Calculated properties

r2SCAN meta-GGA gives Sn4Si3 (R3m) a calculated band gap of 0.0 eV.
rVV10 predicts that InPd6V (P4/mmm, #123) (under an applied pressure of 5 GPa) has a calculated band gap of 0.0 eV.
DFT-LDA predicts that PbMgSe2 (Amm2) has a calculated band gap of 0.5 eV.
M11 gives PbLaAlS4 (P21/m) a calculated band gap of 7.7 eV.
r2SCAN meta-GGA predicts that NiCoFeV (Pmmm, #47) (fixed VFeCoAg cell) (remark: doubtful: it relaxed to a cell whose proportions differ from the given one's by over 8%) has a calculated band gap of 0.0 eV.
HSE06 hybrid DFT predicts that Co3Ir3WTa (Amm2, #38) has a calculated band gap of 0.0 eV.
optPBE-vdW gives Hf5Se3S (Cm, #8) (fixed Ti5Se3S cell) a calculated band gap of 0.0 eV.
r2SCAN meta-GGA predicts that NbZrO4 (R-3m, #166) (uniaxial [0001] strain of +1%) has a calculated band gap of 0.0 eV.
r2SCANh predicts that Hg3STe2 (C2, #5) (C2-ordered, unlike-pair fraction 38%) has a calculated band gap of 1.6 eV.
mTASK gives TiMoZrHfO8 (P222, #16) (+1.6% uniaxial deformation along [010], cell otherwise fixed) a calculated band gap of 1.0 eV.
B1WC predicts that C13H6F3I2N (P212121, #19) (under an applied pressure of 4 GPa) has a calculated band gap of 2.8 eV.
OFR2 gives Ta2Se3 (P21/m, #11) (+1.5% uniaxial deformation along [100], cell otherwise fixed) a calculated band gap of 0.0 eV.
rVV10 gives C4Cl4S3 (P-1, #2) ((001) biaxial strain, ε = +1.5%) a calculated band gap of 1.5 eV.
vdW-DF2 predicts that HfBaAs2 (P63/mmc, #194) has a calculated band gap of 0.0 eV.
HSE06 hybrid DFT gives Zn2WZr5 (I4/mmm, #139) ((110) biaxial strain, ε_∥ = -3%, ε_⊥ = 0) a calculated band gap of 0.0 eV.
SG4 gives Sn2Pt5 (P4/mmm, #123) (uniaxial [110] strain of +2%) a calculated band gap of 0.0 eV.